Cu₄InSb in F4̄3m, neutral Cu_In, 24-atom cell, from the pure elements by r2SCAN meta-GGA (remark: doubtful) → E_f 0.0 eV
Al6P3AsSb2 in P3m1, neutral P-on-Al antisite (site 1 of 6), 48-atom cell, from the pure elements by SevenNet-l3i5 (machine-learned potential) → E_f 1.0 eV
BaGe3 in I4/mmm, neutral N interstitial, 32-atom cell, from the pure elements by SevenNet-l3i5 (machine-learned potential) → E_f 0.1 eV
TiIrAl5 in P4/mmm, neutral Al vacancy (12-fold site), 28-atom cell, from the pure elements by r2SCAN meta-GGA → E_f 1.7 eV
In2Al4As3Sb3 in P3m1, neutral Al-on-Sb antisite (site 2 of 3), 48-atom cell, from the pure elements by PET-OMat-S+D3(BJ) (machine-learned potential) → E_f 2.3 eV
Ru₃CuAl₄ in P4/mmm, neutral V_Ru (site 3 of 3), 32-atom cell, from the pure elements by r2SCAN meta-GGA → E_f 1.5 eV
Mg₂ZrRh in F4̄3m, neutral V_Mg (next to 4 Mg and 4 Zr), 32-atom cell, from the pure elements by r2SCAN meta-GGA → E_f -1.3 eV
MoSi₂C₃ in P6₃mc, neutral Si_Mo, 48-atom cell, from the pure elements by PET-OMAD-S (machine-learned potential) → E_f -0.8 eV
Sc₂GeSe₄ in R3m, neutral Ge_Se (site 2 of 4), 28-atom cell, from the pure elements by HSE06 hybrid DFT (remark: doubtful: it includes the strain energy of another functional's geometry) → E_f 4.8 eV
AuAg₁₄Zn in Amm2, neutral Hᵢ, 32-atom cell, from the pure elements by r2SCAN meta-GGA → E_f 0.7 eV
Ga4Al3As7 in P1, neutral As interstitial, 42-atom cell, from the pure elements by HSE06 hybrid DFT (remark: doubtful: it includes the strain energy of another functional's geometry) → E_f 3.9 eV
Ta₄Cr₃ in P6/mmm, neutral V_Ta (15-fold site), 28-atom cell, Cr-rich by MS0 (remark: doubtful: it includes the strain energy of another functional's geometry) → E_f 4.8 eV
Pt₇Sb in Fm3̄m, neutral V_Pt (next to 10 Pt and 2 Sb), 32-atom cell, Pt-rich by r2SCAN meta-GGA → E_f 0.3 eV
CsCl-type LaIn in Pm3̄m, neutral V_La, 32-atom cell, In-rich by DFT (PBEsol) (remark: doubtful) → E_f 1.0 eV
rock salt InTe, neutral V_In, 32-atom cell, In-rich by DFT-LDA (remark: doubtful: it includes the strain energy of another functional's geometry) → E_f 0.8 eV
LaRh2PtB in P4/mmm, neutral N interstitial, 30-atom cell, from the pure elements by DFT (PBEsol) → E_f 1.3 eV
LuF3 in Pm-3m, neutral Li interstitial, 32-atom cell, Lu-rich by vdW-DF-C09 (remark: doubtful: it includes the strain energy of another functional's geometry) → E_f 0.8 eV
Sr2SiS4 in Ama2, neutral Li interstitial, 28-atom cell, from the pure elements by MACE-MPA-0 (machine-learned potential) → E_f -0.6 eV
NaBa₃Ta₂O₉ in P3̄m1, neutral V_Ba (site 2 of 2), 45-atom cell, from the pure elements by HSE06 hybrid DFT (remark: doubtful: it includes the strain energy of another functional's geometry) → E_f 10.7 eV
LaLuAl₂O₆ in Imm2, neutral Lu_La, 40-atom cell, from the pure elements by SevenNet-0 (machine-learned potential) → E_f 0.0 eV
TaCuGaAl in Pmmm, neutral Cu_Ta, 32-atom cell, from the pure elements by r2SCAN meta-GGA → E_f 1.3 eV
ScRhCuSi₂ in I4̄m2, neutral Cu_Rh, 25-atom cell, from the pure elements by SCAN+rVV10 (remark: doubtful: it includes the strain energy of another functional's geometry) → E_f 1.2 eV
CdZn2S3 in R3m, neutral S vacancy (next to 1 Cd and 3 Zn), 24-atom cell, from the pure elements by MACE-MPA-0 (machine-learned potential) → E_f 3.3 eV
Ba₂ZnGa₃Al₄ in P4̄m2, neutral V_Al (site 2 of 3), 30-atom cell, from the pure elements by r2SCAN meta-GGA → E_f 1.0 eV
Al₃B₅N₅P₃ in Cm, neutral Bᵢ, 32-atom cell, from the pure elements by r2SCAN+D3(BJ) → E_f 1.2 eV
Sc₆RuP₂ in P31m, neutral Hᵢ, 27-atom cell, from the pure elements by r2SCAN+D3(BJ)-ATM → E_f -0.8 eV
In5GaSe3S3 in P1, neutral Se-on-S antisite (site 3 of 3), 36-atom cell, from the pure elements by rVV10 → E_f 0.2 eV
YAuSi in P6₃/mmc, neutral V_Y, 24-atom cell, from the pure elements by r2SCAN meta-GGA → E_f 4.3 eV
LaIrAl₆ in P4/mmm, neutral Ir_La, 32-atom cell, from the pure elements by r2SCAN meta-GGA → E_f 4.7 eV
BaRhBiO₆ in P312, neutral Baᵢ, 27-atom cell, from the pure elements by MACE-MPA-0 (machine-learned potential) → E_f -4.3 eV
RaCd2P2 in I4/mmm, neutral Cd interstitial, 25-atom cell, from the pure elements by PET-MAD-S 1.6 (machine-learned potential) → E_f 3.5 eV
InSnSe3, neutral Sn-on-Se antisite in a sheet, 30-atom cell, from the pure elements by HSE06 hybrid DFT (remark: doubtful: it includes the strain energy of another functional's geometry) → E_f 0.7 eV